Computed values

At the r²SCAN+rVV10 level, a Si atom (bonded to 2 H, and to O of the surface) of intact adsorbed SiH2 on hydroxylated α-Al2O3(0001), with 15.3 bridging OH per nm² (coverage 0.73 per nm²) shows a shortest bond length Si-H of 1.52 Å, a longest bond length Si-H of 1.53 Å, a bond length Si-O (to the surface) of 1.87 Å and a height above the adsorbate-free surface's top heavy atom of 1.9 Å.
According to r²SCAN+rVV10, a Si atom (in SiH3; bonded to 3 H, and to 3 Cu of the surface) of the adsorbed product of the step SiH4 → SiH3* + H* on bare Cu(111) (coverage 1.14 per nm²) (remark: the product may have lower forms) has a shortest bond length Si-H of 1.49 Å, a longest bond length Si-H of 1.57 Å, a shortest bond length Si-Cu (to the surface) of 2.39 Å, a longest bond length Si-Cu (to the surface) of 2.50 Å and a height above the adsorbate-free surface's top heavy atom of 2.0 Å.
At the r²SCAN+rVV10 level, a Si atom (bonded to 3 H and N) of intact adsorbed SiH3(NEt2) on bare Si(100) in the p(2×2) buckled-dimer reconstruction (at a coverage of 0.85/nm²) (remark: at best metastable, as a reacted form is lower) shows a shortest bond length Si-H of 1.47 Å, a longest bond length Si-H of 1.48 Å, a bond length Si-N of 1.88 Å and a height above the adsorbate-free surface's top heavy atom of 1.3 Å.
At the r²SCAN+rVV10 level, a Si atom (bonded to 3 H, and to Si and Ti of the surface) of intact adsorbed Si2H6 on clean C54-TiSi2(001) slab (at a coverage of 0.64/nm²) (remark: the thin slab distorts; the surface is metastable, as it has a lower form; partly dissociated, with a bond stretched by over 18%; at best metastable, as a reacted form is lower) shows a shortest bond length Si-H of 1.49 Å, a longest bond length Si-H of 1.61 Å, a bond length Si-Si (to the surface) of 2.42 Å, a bond length Si-Ti (to the surface) of 2.59 Å and a height above the adsorbate-free surface's top heavy atom of 2.2 Å.
At the r²SCAN+rVV10 level, a Si atom (in H7NSi3; bonded to 2 H and N, and to 2 W of the surface; Si-N 1.83 Å, Si-surface W 2.51 to 2.70 Å) of reacted trisilylamine (split into H8NSi3 (on W) and H (on W)) on clean (110) surface of tungsten (at a coverage of 0.88/nm²) (remark: other products may be lower) shows a shortest bond length Si-H of 1.49 Å, a longest bond length Si-H of 1.64 Å and a height above the adsorbate-free surface's top heavy atom of 2.1 Å.
At the r²SCAN+rVV10 level, a Si atom (in SiH3; bonded to 3 H, and to O of the surface) of reacted Si2H6 (split into SiH3 (on O) and SiH3 (on Zr)) on clean m-ZrO2(-111) (at a coverage of 0.75/nm²) (remark: other products may be lower) shows a shortest bond length Si-H of 1.48 Å, a longest bond length Si-H of 1.50 Å, a bond length Si-O (to the surface) of 1.64 Å and a height above the adsorbate-free surface's top heavy atom of 1.5 Å.
At the r²SCAN+rVV10 level, a Si atom (bonded to 3 H and Si) of intact adsorbed Si2H6 on bare TiN(100) (coverage 0.86 per nm²) shows a shortest bond length Si-H of 1.49 Å, a longest bond length Si-H of 1.51 Å, a bond length Si-Si of 2.34 Å and a height above the adsorbate-free surface's top heavy atom of 3.1 Å.
According to r²SCAN+rVV10, a Si atom (in SiH3; bonded to 3 H, and to Co of the surface) of reacted Si2H6 (split into SiH3 (on Co) and SiH3 (on Co and Si)) on clean Si-Co-Si trilayer-terminated CoSi2(111) (at a coverage of 0.91/nm²) (remark: other products may be lower) has a shortest bond length Si-H of 1.50 Å, a longest bond length Si-H of 1.51 Å, a bond length Si-Co (to the surface) of 2.35 Å and a height above the adsorbate-free surface's top heavy atom of 1.8 Å.
At the r²SCAN+rVV10 level, a Si atom (in SiH3; bonded to 3 H, and to 2 Ta of the surface; one of 2 alike) of reacted Si2H6 (split into 2 × SiH3 (on Ta)) on bare cubic TaN(100), distorted (coverage 0.65 per nm²) (remark: the thin slab distorts; the surface is metastable, as it has a lower form; other products may be lower) shows a shortest bond length Si-H of 1.49 Å, a longest bond length Si-H of 1.63 Å, a shortest bond length Si-Ta (to the surface) of 2.60 Å, a longest bond length Si-Ta (to the surface) of 2.91 Å and a height above the adsorbate-free surface's top heavy atom of 1.8 Å.
At the r²SCAN+rVV10 level, a Si atom (bonded to 3 H and N, and to 2 Ni of the surface) of intact adsorbed trisilylamine on clean (010)-oriented NiSi surface (Pnma convention, b shorter than a and c) (at a coverage of 0.89/nm²) (remark: the thin slab distorts; the surface is metastable, as it has a lower form; partly dissociated, with a bond stretched by over 18%; at best metastable, as a reacted form is lower) shows a shortest bond length Si-H of 1.48 Å, a longest bond length Si-H of 1.70 Å, a bond length Si-N of 1.86 Å, a shortest bond length Si-Ni (to the surface) of 2.21 Å, a longest bond length Si-Ni (to the surface) of 2.31 Å and a height above the adsorbate-free surface's top heavy atom of 2.0 Å.
At the r²SCAN+rVV10 level, a Si atom (in SiH3; bonded to 3 H, and to O of the surface) of reacted SiH4 (split into SiH3 (on O) and H (on Hf)) on clean m-HfO2(-111) (at a coverage of 0.76/nm²) (remark: other products may be lower) shows a shortest bond length Si-H of 1.48 Å, a longest bond length Si-H of 1.50 Å, a bond length Si-O (to the surface) of 1.66 Å and a height above the adsorbate-free surface's top heavy atom of 1.6 Å.
At the r²SCAN+rVV10 level, a Si atom (in SiH3; bonded to 3 H, and to 3 Mo of the surface) of the adsorbed product of the step SiH4 → SiH3* + H* on clean (110) surface of molybdenum (at a coverage of 0.89/nm²) (remark: the product may have lower forms) shows a shortest bond length Si-H of 1.48 Å, a longest bond length Si-H of 1.71 Å, a shortest bond length Si-Mo (to the surface) of 2.52 Å, a longest bond length Si-Mo (to the surface) of 2.55 Å and a height above the adsorbate-free surface's top heavy atom of 1.9 Å.
According to r²SCAN+rVV10, a Si atom (in ClH2Si; bonded to 2 H and Cl, and to O of the surface) of reacted SiH2Cl2 (split into ClH2Si (on O) and Cl (on Ga)) on amorphous InGaZnO4 with a surface OH density of 6.9 nm⁻² (at a coverage of 0.86/nm²) (remark: one small patch, and a learned potential made the glass; the surface is metastable, as it has a lower form; other products may be lower) has a shortest bond length Si-H of 1.47 Å, a longest bond length Si-H of 1.48 Å, a bond length Si-Cl of 2.08 Å, a bond length Si-O (to the surface) of 1.63 Å and a height above the adsorbate-free surface's top heavy atom of 0.8 Å.
At the r²SCAN+rVV10 level, a Si atom (bonded to 3 H and N) of gaseous (diethylamino)silane (SiH3(NEt2)) (single molecule in vacuum) shows a shortest bond length Si-H of 1.48 Å, a longest bond length Si-H of 1.50 Å and a bond length Si-N of 1.72 Å.
According to r²SCAN+rVV10, a Si atom (bonded to 3 H and O) of gaseous silanol (SiH3(OH)) (single molecule in vacuum) has a shortest bond length Si-H of 1.48 Å, a longest bond length Si-H of 1.49 Å and a bond length Si-O of 1.65 Å.
According to r²SCAN+rVV10, a Si atom (in H7NSi3; bonded to 2 H and N, and to 2 Ni and Al of the surface) of reacted trisilylamine (split into H7NSi3 (on Al and Ni) and 2 × H (on Ni)) on bare NiAl(110) (coverage 1.08 per nm²) (remark: other products may be lower) has a shortest bond length Si-H of 1.49 Å, a longest bond length Si-H of 1.68 Å, a bond length Si-N of 1.81 Å, a shortest bond length Si-Ni (to the surface) of 2.22 Å, a longest bond length Si-Ni (to the surface) of 2.38 Å and a bond length Si-Al (to the surface) of 2.58 Å.